1. Ir_1 on Al(111): transition-state theory on RPBE (remark: the same calculation in r2SCAN+rVV10 missed its lab check on barriers; the adatom is metastable, as it's lower once it enters or rearranges the surface; the prefactor is assumed, and may be tenfold off) single-path rate of place exchange between adatom and surface atom at 25 °C 9.4e+08 s⁻¹, single-path rate of place exchange between adatom and surface atom at 100 °C 6.9e+09 s⁻¹, single-path rate of place exchange between adatom and surface atom at 250 °C 7.2e+10 s⁻¹, single-path rate of place exchange between adatom and surface atom at 400 °C 2.9e+11 s⁻¹
2. (101) surface of α-cristobalite SiO2 with 4.9 Q³ silanols/nm², band of the rock of CH3 bonded to N (mixed with the antisymmetric deformation of CH3 bonded to N; the highest in wavenumber of 3 such; 2 modes per cell) at the reacting site after the step O-H* + HfCp(NMe2)3 → O-Hf(C5H5)(NMe2)2* + HNMe2, 1.6 nm² surface cell: r2SCAN+rVV10 (remark: such values missed their lab check in r2SCAN+rVV10; the product may have lower forms) harmonic wavenumber of the lowest mode in the band 1259 cm-1, harmonic wave number of the uppermost mode in the band 1289 cm-1
3. the gas-phase ligand exchange Ti(N(CH3)2)4 + AlH(CH3)2 → TiH(N(CH3)2)3 + Al(N(CH3)2)(CH3)2: ωB97X-D3(BJ) R_Ti–N (reacting bond in reactant 1) 1.90 angstrom, Mayer's bond order for the reacting titanium-nitrogen bond in the first-listed reactant 0.96, Hirshfeld charge of Ti in the first reactant 0.51 e, separation between the Al and H atoms of the second reactant's reacting bond 1.59 angstrom, Mayer bond index for the Al-H bond that reacts in the second reactant 0.94, Hirshfeld atomic charge q(Al) in the second reactant 0.55 e
4. gas-phase ion-pair formation e⁻ + TiF4(SMe2) → TiF3(SMe2)⁺ + F⁻ + e⁻: ωB97M-V//ωB97X-D3(BJ) (remark: not checked against measurements) thermochemical onset at 0 K 9.06 eV
5. clean RuAl(110) surface, surface Ru atom (bonded to 6 Al and 4 Ru, and to Al of the adsorbate; level with the adsorbate-free surface's top heavy atom) beside intact adsorbed AlMe2(OiPr), adsorbed at an areal density of 1.00/nm²: r2SCAN ΔSCF on r2SCAN+rVV10 geometries (remark: its lab check passed, but had no case like this; its calibration, in a metal, may not carry over; at best metastable, as a reacted form is lower) Ru 3d5/2 core-electron binding energy (CEBE) from EF on a scale anchored to one measured line 278.51 eV
6. the reaction BH3* → BH2* + H* on Mo(110) precovered with 5.3 Cl per nm², 1.12 nm² cell: harmonic transition-state theory on r2SCAN+rVV10//rev-vdW-DF2 (remark: the same calculation in rev-vdW-DF2 missed its lab check on clean surfaces' barriers; any barrier to entering the layer is left out) log10 of the reactive uptake coefficient at 300 °C, excluding site blocking by the layer 0.0
7. amorphous indium gallium zinc oxide with an atomic ratio of In:Ga:Zn = 5:1:3, In atom (bonded to 6 O; 3.89 Å from the defect) at an O vacancy holding one H (charge +1; as H on metal; the missing O was bonded to 2 In, 1 Ga and 1 Zn; nearest metals In at 2.0 Å, In at 2.2 Å, Zn at 2.5 Å, Ga at 2.8 Å and Zn at 3.6 Å): r2SCAN meta-GGA (remark: not checked against measurements; a learned potential made the glass; the structure isn't a minimum in HSE06; without the cell's charged background, about 0.2 eV higher per unit of positive charge; with the core hole its sign may differ) initial-state In 1s binding energy relative to the average for indium in the defect-free film -0.24 eV, In 1s BE shift (initial state only, same atom, defective minus pristine) 0.02 eV
8. NiSi in Pnma, no. 62, disorder due to antisite defects, long-range order parameter S = 0.75, with 1 fully ordered and 0 fully disordered: GGA-PBEsol (remark: the lattice partly rebuilt itself on relaxing; a cell changed shape, which a film might not allow; not fully relaxed) density 6.06 g/cm^3, (V − V_perfect)/V_perfect at equal number of lattice sites (uncertainty ≥ 0.5 pp) 0.6 %
9. Si(111), with one H on each top Si atom, etch step (*Si)GeH(OH)2 + HCl(g) → *SiH + GeHCl(OH)2(g) (HCl breaking the last Ge-Si back bond), 1.15 nm² cell: transition-state theory on RPBE//r2SCAN+rVV10 (remark: r2SCAN+rVV10 missed its lab check on barriers) log₁₀ of the barrier-crossing rate (s⁻¹ per free site) from the gas phase at 25 °C and 1 Torr -25.7, log₁₀ of the barrier-crossing rate (s⁻¹ per free site) from the gas phase at 250 °C and 1 Torr -13.8, log₁₀ of the barrier-crossing rate (s⁻¹ per free site) from the gas phase at 600 °C and 1 Torr -7.3
10. net deposition reaction MoBr4 (g) + 8 SiH2Cl2 (g) -> MoSi2 (s) + 4 SiCl4 (g) + 2 SiBr2 (g) + 8 H2 (g): r2SCAN+rVV10//rev-vdW-DF2 (remark: this method missed its lab check, putting depositions too far uphill) E_elec(products) − E_elec(reactants) -0.49 eV, reaction Gibbs energy at 200 °C with all gaseous species at partial pressures of 1 bar -2.83 eV, reaction Gibbs energy at 300 °C with all gaseous species at partial pressures of 1 bar -3.23 eV, reaction Gibbs energy at 400 °C with all gaseous species at partial pressures of 1 bar -3.65 eV
11. B- and P-doped silica glass with B:P:Si = 3:2:14 (simulated as Si28B6P4O75), one Xe atom: r2SCAN+rVV10 (remark: not checked against measurements; the glass is a bond-switching model) median lowest-site insertion energy E_ins (5 cells, free-gas reference, negative = bound) -0.13 eV, ZPE-corrected solution energy at the most stable site (relative to the free gas, negative if bound, median of 5 cells) -0.12 eV
12. gas-phase reaction cyclo[C(CH3)(SiH3)CHCHCHCH] → cyclo[C(CH2)CHCHCHCH] + SiH4: PBE0-D3(BJ) (remark: the same calculation in ωB97M-V missed its lab check on main-group barriers) single-step activation enthalpy at 298 K 280.4 kJ mol⁻¹, ΔS‡(298 K, 1 bar), single step -3 J/(mol K)